Compound	System	Theory	Remark	Result
hydroxylated monoclinic HfO2(-111), with 2.3 terminal OH, 2.3 bridging OH and 2.3 H2O per nm²	surface O atom (bonded to Hf, and to C of the adsorbate; accepting an H bond from O; 0.2 Å above the adsorbate-free surface's top heavy atom) beside reacted hexafluorobutadiene (split into F (on Hf) and C4F5 (on O)), coverage 0.76 per nm²	r2SCAN ΔSCF on r2SCAN+rVV10 geometries	its lab check passed, but had no case like this; other products may be lower	binding energy E_b of the oxygen 1s level with respect to the vacuum level of the surface without adsorbates (calibrated to one measured line) 536.72 eV; oxygen 1s core-electron binding energy shift (ΔCEBE) from the same level in the substrate 1.98 eV; initial-state component of the O 1s binding energy shift with respect to the substrate line 1.05 eV; final-state relaxation term in BE(O 1s) − BE(substrate O 1s) 0.93 eV
hydroxylated α-cristobalite SiO2(101) (single silanols, 4.9 OH/nm²)	surface O atom (bonded to H and Si, and to La of the adsorbate; donating an H bond to O; 0.1 Å above the adsorbate-free surface's top heavy atom) beside intact adsorbed La(iPrCp)3, at a coverage of 0.61/nm²	HSE06 ΔSCF on r2SCAN+rVV10 geometries	its lab check passed, but had no case like this	binding energy E_b of the oxygen 1s level with respect to the vacuum level of the surface without adsorbates (calibrated to one measured line) 538.64 eV; oxygen 1s core-electron binding energy shift (ΔCEBE) from the same level in the substrate 0.69 eV
hydroxylated wurtzite ZnO(10-10), with 3.0 terminal OH, 3.0 bridging OH and 3.0 H2O per nm²	surface O atom (bonded to H and Zn, and to Al of the adsorbate; donating an H bond to O; 0.1 Å above the adsorbate-free surface's top heavy atom) beside the adsorbed product of the step O-H* + AlCl3 → O-AlCl2* + HCl, coverage 0.75 per nm²	PBEsol ΔSCF on r2SCAN+rVV10 geometries	its lab check passed, but had no case like this; the product may have lower forms	binding energy E_b of the oxygen 1s level with respect to the vacuum level of the surface without adsorbates (calibrated to one measured line) 536.26 eV; oxygen 1s core-electron binding energy shift (ΔCEBE) from the same level in the substrate 1.22 eV
Si(111), with one OH on each top Si atom	O atom (in Cl2MoO2; bonded to Mo; accepting an H bond from O) of reacted MoO2Cl2 (split into Cl2MoO (on O) and O (on Si)), coverage 0.87 per nm²	HSE06 ΔSCF on r2SCAN+rVV10 geometries	its lab check passed, but had no case like this; an idealized termination; other products may be lower; less sure, as electrons probably drifted into a level that the hole pulls down	binding energy E_b of the oxygen 1s level with respect to the vacuum level of the surface without adsorbates (calibrated to one measured line) 535.13 eV